| Formula | Space group | Case | Functional | Remark | Result |
|---|---|---|---|---|---|
| Ag5PS4 | Cmc2_1, No. 36 | - | DFT-PBEsol | - | hole mass (harmonic mean over directions) 0.717 m_e |
| SiO2 | I41/amd | - | PW91 | doubtful | hole mass (harmonic mean over directions) 2.422 m_e |
| AlInO3 | R3c, No. 161 | - | DFT-PBEsol | - | hole mass (harmonic mean over directions) 2.686 m_e; highest zone-centre vibration of the computed cell 676.4 cm⁻¹ |
| SnGeS4 | I4_1/a, No. 88 | 2D slab, thickness 1 layer | rev-vdW-DF2 | doubtful | hole mass (harmonic mean over directions) 0.755 m_e |
| AlGa2In2As5 | R3m, No. 160 | - | DFT (r2SCAN) | doubtful: the gap is so narrow that the bands may be inverted | hole mass (harmonic mean over directions) 0.076 m_e |
| HfSnO4 | Pmma | - | DFT (r2SCAN) | - | hole mass (harmonic mean over directions) 4.022 m_e |
| Co4Ti3ZrSb4 | P-43m, No. 215 | - | DFT (r2SCAN) | - | hole mass (harmonic mean over directions) 1.225 m_e; energy of mixing from TiCoSb and ZrCoSb in the F-43m structure 15.28 meV/atom |
| SnZnO3 | C2/m, No. 12 | - | PBE+D3 | doubtful | hole mass (harmonic mean over directions) 1.565 m_e |
| WSSe | P3m1, No. 156 | 2D slab, thickness 1 layer | DFT-PBE | - | hole mass (harmonic mean over directions) 0.443 m_e |
| BiSbSe2Te | C2/m, No. 12 | 2D slab, thickness 1 layer | PBEsol+D3 | doubtful | hole mass (harmonic mean over directions) 0.536 m_e |
| β-GaSe | P63/mmc | sheet, 1 layer | GLLB-SC | - | hole mass (harmonic mean over directions) 3.032 m_e |
| brucite (MgH2O2) | - | - | PBEsol+D3 | - | hole mass (harmonic mean over directions) 1.196 m_e |